Simulation summary

r²SCAN predicts that LaNi₂Cu₉ in I4₁/amd has a worst-axis resistivity scaling figure of merit ρ0 × λ of 16.8 ×10⁻¹⁶ Ω m².
r²SCAN+U predicts that NaCeCdCl₆ in P3̄1c has a formation energy relative to the convex hull of 43 meV per atom and a volumetric mass density of 3.20 g cm⁻³.
r²SCAN predicts that Mg2Pt9Sn in P4/mmm has a mean Bader basin volume V_Bader of Mg of 4.9 Å³, a mean Bader basin volume V_Bader of Pt of 18.1 Å³ and a mean Bader basin volume V_Bader of Sn of 13.4 Å³.
r²SCAN+rVV10 gives AgPd₂Te₆ in C2/m a bandwidth of hyperbolic dispersion of 0.00 eV and a ⟨ε2^inter⟩ (800–2500 nm) of 39.
r²SCAN gives BaHgPa2O7 in I-4m2 a calculated energy gap of 1.76 eV.
r²SCAN gives AgCuPO₄ in I4̄ a pressure coefficient of the band gap dE_g/dP of 15.9 meV/GPa, a calculated bandgap volume deformation potential αV of -0.83 eV, a calculated V(∂Eg^dir/∂V) of -1.03 eV, a d ln μ/d ln V of the magnetic moment μ of 0.09 and a bulk modulus of 52.3 GPa.
r²SCAN predicts that ErPdAs in Pnma has a 5d-projected electron count per Er site in the occupied bands of 2.1, a 4d-projected electron count per Pd site in the occupied bands of 9.3, a palladium 4d band centre (filled states only, Fermi level at zero) of -3.61 eV, a 4s-projected electron count per As site in the occupied bands of 1.5, an arsenic 4s band centre (filled states only, Fermi level at zero) of -12.08 eV and a 4p-projected electron count per As site in the occupied bands of 3.8.
r²SCAN gives Rh₆Zn₅Sb in Immm an optical absorption per unit volume of a small spherical particle in water between 400 and 700 nm of 17 μm²/μm³ and an optical absorption per unit volume of a small spherical particle in water between 700 and 1350 nm of 7.1 μm²/μm³.
r²SCAN gives Sc2Pt3CuSi4 in P-4m2 a ΔHf of -0.92 eV/atom.
r²SCAN predicts that Mg₄SnSb in P4/mmm has a 5p-projected electron count per Sb site in the occupied bands of 4.9 and an antimony 5p band centre (filled states only, Fermi level at zero) of -4.14 eV.
HSE06 predicts that P2O5 in Fdd2 has a calculated energy gap of 7.63 eV. When P2O5 (amorphous) is measured, the optical gap is 8.6 eV (UV absorption edge).
r²SCAN+rVV10 gives GaS in P6̄m2 a formation energy relative to the convex hull of 0.0 meV per atom, an energy of cohesion of 3.83 eV/atom and a volumetric mass density of 3.92 g cm⁻³. Experiment gives GaS (P63/mmc) a density of 3.86 g/cm³ (298 K).